CH₂C(C)CC(CH)CH* on Ru(101̄5)
functional: rev-vdW-DF2
net Bader charge on the adsorbate: -1.58 e
work function change on adsorption (one adsorbate per 1.35 nm²): -0.25 eV
highest harmonic wavenumber of the adsorbate: 3055 cm-1